Computed values

Crystal	Case	Theory	Remark	Result
Ru(EtCp)2 adsorbed on bare NiSi(010), in the setting Pnma, whose b is the shortest axis	coverage 0.44 per nm², intact	rev-vdW-DF2	the thin slab distorts; the surface is metastable, as it has a lower form	minimum C-Si distance between adsorbate C and surface Si 2.25 Å
cyclo[CH2CH2CH2CH2CH] adsorbed on Si-terminated C54-TiSi2(111)	-	rev-vdW-DF2	-	nearest surface Si distance from adsorbate C 1.92 Å; nearest surface Ti distance from adsorbate H 2.13 Å; longest C-C bond length in the adsorbate 1.56 Å
surface-bound CH2 on IrSi (011) in the b < a < c axis setting, Si-terminated	-	rev-vdW-DF2	-	nearest surface Si distance from adsorbate C 1.84 Å; nearest surface Ir distance from adsorbate C 2.19 Å; adsorbate C–H bond length 1.09 Å
CHNH* on the Si-terminated hexagonal MoSi2(10-11) surface	-	rev-vdW-DF2	-	nearest surface Si distance from adsorbate C 1.89 Å; nearest surface Mo distance from adsorbate C 2.36 Å; nearest surface Si distance from adsorbate N 1.87 Å; nearest surface Mo distance from adsorbate N 2.31 Å; adsorbate C–H bond length 1.10 Å; adsorbate C–N bond length 1.49 Å
cyclo[C(CH3)CH2CH2CH2CH] ring adsorbed on Si-terminated PtSi(011) (b < a < c setting)	-	rev-vdW-DF2	-	nearest surface Si distance from adsorbate C 1.94 Å; longest C-C bond length in the adsorbate 1.59 Å
CH3 on the bare CoSi2(111) surface, terminated by a complete Si-Co-Si trilayer	adsorbed as the whole molecule, 0.91 per square nanometre	r2SCAN+rVV10	-	minimum C-Si distance between adsorbate C and surface Si 1.89 Å; largest adsorption-induced change in C-H bond length 0.014 Å
CH3C(CH)N adsorbed on the Co/Si-terminated CoSi(100) surface	-	rev-vdW-DF2	-	nearest surface Si distance from adsorbate C 1.89 Å; nearest surface Co distance from adsorbate C 2.06 Å; nearest surface Si distance from adsorbate N 1.88 Å; nearest surface Co distance from adsorbate N 1.96 Å; adsorbate C–H bond length 1.10 Å; longest C-C bond length in the adsorbate 1.50 Å
CH3CCHCCH adsorbed on Si-terminated NiSi2(111)	-	rev-vdW-DF2	-	nearest surface Si distance from adsorbate C 1.86 Å; nearest surface Ni distance from adsorbate C 2.13 Å; longest C-C bond length in the adsorbate 1.50 Å
CHCHCHCHCH adsorbed on Si-terminated NbSi2(10-12)	-	rev-vdW-DF2	-	nearest surface Si distance from adsorbate C 1.86 Å; nearest surface Nb distance from adsorbate C 2.38 Å; longest C-C bond length in the adsorbate 1.45 Å
C2H5 adsorbed on the Si-terminated TiSi(210) surface (b < c < a)	-	rev-vdW-DF2	-	nearest surface Si distance from adsorbate C 1.99 Å; nearest surface Ti distance from adsorbate C 2.59 Å; nearest surface Ti distance from adsorbate H 2.06 Å; longest intra-adsorbate C-H bond length 1.13 Å; C-C bond length of the adsorbed species 1.53 Å
CHCHCHCCH/TaSi2(10-12) (Si-terminated)	-	rev-vdW-DF2	-	nearest surface Si distance from adsorbate C 1.86 Å; nearest surface Ta distance from adsorbate C 2.27 Å; longest intra-adsorbate C-H bond length 1.11 Å; longest C-C bond length in the adsorbate 1.46 Å